Computed values

With DFT (r2SCAN), we obtain for a Mo dopant on a Nb site in cubic NbV2Al in Fm-3m (1 in 8) (remark: doubtful: the moment doesn't fit the electron count, so bands are partly filled on this k-mesh) a cell spin magnetic moment of 0.592 μB and a maximum local spin moment of 2.038 μB. With MS-B86bl, we obtain for a neutral Cu-on-Ag antisite in rhombohedral Ag3CuF8 in R-3m (24-atom cell) (remark: doubtful: the run may have ended in a false, metastable or unconverged electronic or spin state) a cell spin magnetic moment of 0.000 μB and a maximum local spin moment of 0.000 μB. With HSEsol, we obtain for a neutral Br vacancy in trigonal HfTiBr6 in P-31m (24-atom cell) a cell spin magnetic moment of 3 μB and a maximum local spin moment of 1.360 μB. Calculations on a neutral Nb interstitial in Y6TaNbO14 in C2/m (44-atom cell) with TASK yield a cell spin magnetic moment of 1 μB and a maximum local spin moment of 0.719 μB. Calculations on a neutral Cu vacancy in monoclinic Ac2CoCuO6 in C2/m (40-atom cell) with DFT-PBEsol (remark: doubtful) yield a cell spin magnetic moment of 6.658 μB. With r2SCAN+rVV10, we obtain for an In dopant on a Ni site in orthorhombic Na2NiFeF7 in Imma (1 in 4) (remark: not the ground state) a cell spin magnetic moment of 25 μB and a maximum local spin moment of 4.048 μB. With DFT (r2SCAN), we obtain for Bi substituting for Se in a sheet of Ga2SeS (1 in 8) a cell spin magnetic moment of 1 μB and a maximum local spin moment of 0.248 μB. Calculations on a Sb dopant on a Ge site in tetragonal Zr2TiGeO8 in I-4 (1 in 4) with DFT-PBEsol yield a cell spin magnetic moment of 1 μB and a maximum local spin moment of 0.161 μB. Calculations on a Sn dopant on a Fe site in ε-iron monosilicide (3.12% Sn) with AK13 yield a cell spin magnetic moment of 26.01 μB and a maximum local spin moment of 1.283 μB. Calculations on O substituting for N (6-fold site) in Ca3NbN3 in Cmcm (1 in 12) with GAM (remark: doubtful) yield a cell spin magnetic moment of 0.015 μB and a maximum local spin moment of 0.005 μB. With DFT (r2SCAN), we obtain for a neutral Cd vacancy (site 3 of 5) in PbCd5S3Se3 in Cm (36-atom cell) a cell spin magnetic moment of 2 μB and a maximum local spin moment of 0.281 μB. With r2SCAN+D3(BJ), we obtain for a neutral O vacancy (site 1 of 7) in K2Cu3Ge5O14 in P-1 (48-atom cell) a cell spin magnetic moment of 6 μB and a maximum local spin moment of 0.692 μB. With DFT-PBEsol, we obtain for a neutral Mn interstitial in Ba2PoMnO6 in Fm-3m (40-atom cell) (remark: not the ground state; doubtful: the moment doesn't fit the electron count, so bands are partly filled on this k-mesh) a cell spin magnetic moment of 17.52 μB and a maximum local spin moment of 3.127 μB. Calculations on a Br dopant on a S site in orthorhombic Cs2CdS2 in Ibam (1 in 12) with DFT (LDA) (remark: doubtful: the moment doesn't fit the electron count, so bands are partly filled on this k-mesh) yield a cell spin magnetic moment of 0.881 μB and a maximum local spin moment of 0.120 μB. With DFT (r2SCAN), we obtain for a Cd dopant on a Si site (site 2 of 2) in 4H-carborundum in P6_3mc (1 in 16) (remark: doubtful: the moment doesn't fit the electron count, so bands are partly filled on this k-mesh) a cell spin magnetic moment of 0.625 μB and a maximum local spin moment of 0.089 μB. Calculations on a neutral B vacancy (site 2 of 2) in LaFe3B4O12 in R32 (40-atom cell) with DFT-PBEsol (remark: not the ground state) yield a cell spin magnetic moment of 27 μB and a maximum local spin moment of 3.927 μB. Calculations on a P dopant on an O site in rhombohedral Rb3WO3F3 in R3 (1 in 9) with DFT (r2SCAN) yield a cell spin magnetic moment of 1 μB and a maximum local spin moment of 0.482 μB. With SCAN+rVV10, we obtain for a Sn dopant on a Bi site (site 2 of 2) in rhombohedral LaScBi2O6 in R3 (1 in 6) a cell spin magnetic moment of 1 μB and a maximum local spin moment of 0.355 μB. Calculations on a neutral P vacancy (site 2 of 2) in triclinic cadmium diphosphate (Cd2P2O7) in P-1 (44-atom cell) with r2SCAN+D4 yield a cell spin magnetic moment of 3 μB and a maximum local spin moment of 0.881 μB. Calculations on neutral interstitial O in monoclinic RaMn2O3 in C2/m (36-atom cell) with r2SCAN+rVV10 yield a cell spin magnetic moment of 0.000 μB and a maximum local spin moment of 4.194 μB. Calculations on a Mg dopant on a Ti site in rhombohedral barium metatitanate (1 in 7) with DFT-PBEsol yield a cell spin magnetic moment of 2 μB and a maximum local spin moment of 0.105 μB. Calculations on a neutral Mg-on-Hf antisite in orthorhombic MgZnHfO4 in Imma (28-atom cell) with DFT (r2SCAN) yield a cell spin magnetic moment of 1.999 μB and a maximum local spin moment of 0.290 μB. With r2SCAN+rVV10, we obtain for Br substituting for F (site 1 of 3) in SrMnF5 in C2/c (1 in 20) (remark: not the ground state) a cell spin magnetic moment of 16 μB and a maximum local spin moment of 3.406 μB. With r2SCAN+rVV10, we obtain for a Si dopant on a P site in monoclinic K2P2O5F2 in C2/c (1 in 8) a cell spin magnetic moment of 1 μB and a maximum local spin moment of 0.436 μB.